Q: What does r²SCAN give for hexagonal HfV6Ge6 [P6/mmm]?
A: The average Hf Bader charge is 1.54 e, the average V Bader charge is 0.68 e and the average Ge Bader charge is -0.94 e.

Q: What does r²SCAN give for SrNiZn11 [C2/m]?
A: The average Sr Bader charge is 1.29 e, the average Ni Bader charge is -0.42 e and the average Zn Bader charge is -0.08 e.

Q: What does r²SCAN+rVV10 give for trigonal KLiPtBr6 [P312]?
A: The average K Bader charge is 0.86 e, the average Li Bader charge is 0.90 e, the average Pt Bader charge is 0.70 e and the average Br Bader charge is -0.41 e.

Task: estimate the r²SCAN result for orthorhombic Ni5In3Ge2 [Cmcm].
Answer: average Ni Bader charge -0.23 e, average In Bader charge 0.36 e and average Ge Bader charge 0.04 e

Q: What does r²SCAN+rVV10 give for orthorhombic Cs4Au2BiAs [Amm2]?
A: The average Cs Bader charge is 0.71 e, the average Au Bader charge is -0.63 e, the average Bi Bader charge is -0.72 e and the average As Bader charge is -0.85 e.

Task: estimate the r²SCAN+rVV10 result for rhombohedral Ba4P2I [R-3m].
Answer: average Ba Bader charge 1.16 e, average P Bader charge -1.91 e and average I Bader charge -0.82 e

Task: estimate the r²SCAN result for tetragonal LaAg2GaSn [P4/nmm].
Answer: average La Bader charge 1.55 e, average Ag Bader charge -0.60 e, average Ga Bader charge -0.05 e and average Sn Bader charge -0.30 e

Q: What does r²SCAN+U give for Tl3UBr6 [P21/c]?
A: The average Tl Bader charge is 0.72 e, the average U Bader charge is 2.02 e and the average Br Bader charge is -0.69 e.

Task: estimate the r²SCAN+rVV10 result for monoclinic NaZn2GaCl6 [C2/c].
Answer: average Na Bader charge 0.89 e, average Zn Bader charge 1.19 e, average Ga Bader charge 0.76 e and average Cl Bader charge -0.67 e

Task: estimate the r²SCAN+U result for orthorhombic SrCrSn2F8 [Pmmm].
Answer: average Sr Bader charge 1.73 e, average Cr Bader charge 1.62 e, average Sn Bader charge 1.66 e and average F Bader charge -0.83 e

Q: What does r²SCAN give for tetragonal Cu2AlGeS4 [I-42m]?
A: The average Cu Bader charge is 0.55 e, the average Al Bader charge is 2.32 e, the average Ge Bader charge is 1.02 e and the average S Bader charge is -1.11 e.

Task: estimate the r²SCAN result for rhombohedral RbIF6 [R-3].
Answer: average Rb Bader charge 0.94 e, average I Bader charge 3.10 e and average F Bader charge -0.67 e

Q: What does r²SCAN give for rhombohedral ZrNb2Fe9 [R-3m]?
A: The average Zr Bader charge is 1.62 e, the average Nb Bader charge is 0.90 e and the average Fe Bader charge is -0.38 e.

Task: estimate the r²SCAN+rVV10 result for orthorhombic BaPdP2 [Amm2].
Answer: average Ba Bader charge 1.36 e, average Pd Bader charge -0.19 e and average P Bader charge -0.59 e

Task: estimate the r²SCAN result for tetragonal Sr5Si3F [I4/mcm].
Answer: average Sr Bader charge 1.35 e, average Si Bader charge -1.94 e and average F Bader charge -0.91 e

Task: estimate the r²SCAN result for tetragonal CrRh2 [I4/mmm].
Answer: average Cr Bader charge 0.86 e and average Rh Bader charge -0.43 e

Q: What does r²SCAN give for rhombohedral RbAl(SeO3)(SeO4) [R-3m]?
A: The average Rb Bader charge is 0.91 e, the average Al Bader charge is 2.61 e, the average Se Bader charge is 2.58 e and the average O Bader charge is -1.24 e.

Q: What does r²SCAN+rVV10 give for rhombohedral MnTa3Te8 [R3m]?
A: The average Mn Bader charge is 0.77 e, the average Ta Bader charge is 1.30 e and the average Te Bader charge is -0.58 e.

Q: What does r²SCAN give for tetragonal BaIn4Sn3 [P4/mmm]?
A: The average Ba Bader charge is 1.30 e, the average In Bader charge is -0.03 e and the average Sn Bader charge is -0.39 e.

Task: estimate the r²SCAN result for rhombohedral Rh2Te3 [R-3c].
Answer: average Rh Bader charge -0.15 e and average Te Bader charge 0.10 e

Q: What does r²SCAN give for cubic HfCoCuSn [F-43m]?
A: The average Hf Bader charge is 1.44 e, the average Co Bader charge is -0.86 e, the average Cu Bader charge is -0.42 e and the average Sn Bader charge is -0.16 e.

Task: estimate the r²SCAN result for triclinic Zn2Ga5Al4 [P-1].
Answer: average Zn Bader charge -0.20 e, average Ga Bader charge -0.37 e and average Al Bader charge 0.56 e

Q: What does r²SCAN give for monoclinic SrPd11Si [C2/m]?
A: The average Sr Bader charge is 1.44 e, the average Pd Bader charge is -0.23 e and the average Si Bader charge is 1.06 e.

Task: estimate the r²SCAN result for monoclinic Sc2Rh2Ga3Ge [Cm].
Answer: average Sc Bader charge 1.60 e, average Rh Bader charge -1.26 e, average Ga Bader charge -0.09 e and average Ge Bader charge -0.40 e